Calculated properties

Crystal  Symmetry  System  Functional  Remark  Result
As2BaPt  Cmcm, #63  crystal structure from r2SCAN, cell edges c, a, b in order of increasing length  r2SCAN with spin–orbit coupling  -  mean Fermi velocity vF 6.24 ×10⁵ m/s
reactant complex of the gas-phase reaction Hf(N(CH3)2)3Cp + Si(NH2)4 → Hf(NHSi(NH2)3)(N(CH3)2)2Cp + HN(CH3)2  -  singlet; second reactant: a molecular model of an amino group; surface modeled: silicon nitride  ωB97M-V//ωB97X-D3(BJ)  not checked against measurements  298 K enthalpy referenced to the isolated reactants -45.6 kJ mol⁻¹
SiBCN (amorphous, 8 at% H, model formula Si28B24N54C8H10)  -  one H2 molecule, transition-state geometry, bottleneck of one supercell, Si8B3N11 ring, centered 1.91 Å from the nearest atom of the pristine host, shortest guest–host distance 1.86 Å for H···H  r2SCAN+rVV10  the glass is a bond-switching model; for the intact gas, which may also react with the glass  molecular Bader charge -0.03 e; intramolecular bond distance 0.744 Å; maximum atomic displacement of the glass 0.08 Å; strain energy of the glass network 0.04 eV
isolated slab with 6 metal-atom layers built from bulk P21/c HfO2 in the (010) orientation  -  NH groups replacing surface oxygen one for one, 1 per 26 Å² on each face  one-shot HSE06 on r2SCAN+rVV10 orbitals and geometries  not checked against measurements; sensitive to the arrangement of H  change in ionization potential relative to the bare film (from the bulk VBM, averaged over both surfaces) -1.16 eV
N2 adsorbed on Mo(111)  -  -  rev-vdW-DF2  this method missed its lab check  ΔE_ads (negative for stable adsorption) -1.41 eV; energy of formation from NH3(g) and H2(g) 0.28 eV
reduced-density amorphous InGaZnO4 (ρ = 4.75 g cm⁻³)  -  O atom (bonded to 2 Ga and 1 Zn; 3.09 Å from the defect) at interstitial H (charge -1; as H on metal; nearest metals In at 1.8 Å, Ga at 2.7 Å, Zn at 2.8 Å, Ga at 3.1 Å and In at 3.3 Å)  HSE06 on r2SCAN geometries  such values missed their lab check; a learned potential made the glass; usually not the lowest form at this charge  ¹⁷O NMR quadrupolar coupling parameter C_Q 4.34 MHz
clean surface of Al2O3 in the amorphous phase  -  Cl atom (in Cl3Ti; bonded to Ti; Cl-Ti 2.17 Å) of reacted TiCl4 (split into Cl3Ti (on Al and O) and Cl (on Al)), coverage = 0.90/nm2  HSE06 ΔSCF on r2SCAN+rVV10 geometries  not checked against measurements; one small patch, and a learned potential made the glass; other products may be lower  ΔEB(Cl 2p3/2) relative to Ti-bonded Cl in TiCl4 gas -0.69 eV
wurtzite zinc oxide  P63mc, #186  vacancy-vacancy pair (Vac_O–Vac_O), charge +1, spin 1/2, about C1 symmetry, nucleus: Zn with 3 O at 1.93 Å, 3.3 Å from the atom with the most spin  HSE  this charge is never the stable one; the isotropic part lacks core polarization  isotropic part of the zinc-67 hyperfine coupling 65.8 MHz; b(⁶⁷Zn) (hyperfine convention A∥ = a + 2b) 5.63 MHz
reaction Pd(PF3)2(g) + e⁻ → Pd(PF3)⁺(g) + PF3(g) + 2e⁻  -  -  r2SCAN-D4//ωB97X-D3(BJ)  not checked against measurements  thermodynamic energy threshold E_thr at 0 K 10.01 eV
monocation [Ga(C4H4O5)(H2O)3]⁺ in water solution  -  octahedral, singlet, ligand bound by 1 alcohol OH and 2 carboxyl O, protonated at coordinated alcohol O; ligand, in any protonation state: L-malate  B3LYP-D4/C-PCM with no outer waters  -  shortest Ga–O(carboxyl) bond length 1.931 Å; longest Ga–O coordination bond length to a carboxyl donor atom 1.946 Å; bond length from Ga to the ligand's alcohol OH 2.056 Å; shortest Ga–Ow bond distance 1.998 Å; maximum Ga–O(water) bond length 2.021 Å
gallium arsenide  F-43m, #216  [110] compression with full transverse and shear relaxation  r²SCAN  -  lateral strain ε_lat parallel to [001] at 0.8% axial shortening 0.3 %; lateral strain ε_lat parallel to [001] at 2% axial shortening 0.8 %; lateral strain ε_lat parallel to [001] at 4% axial shortening 1.7 %; lateral strain ε_lat parallel to [001] at 6% axial shortening 2.5 %; lateral strain ε_lat parallel to [001] at 8% axial shortening 3.2 %; lateral strain ε_lat parallel to [001] at 10% axial shortening 4.0 %
outward diffusion of O at the Ru(0001) surface  -  1.7 O atoms/nm², from its most stable site 2.15 to 4.3 Å deep to that up to 2.15 Å deep  BEEF-vdW on rescaled rev-vdW-DF2 geometries  -  zero-point-exclusive overall barrier height 1.85 eV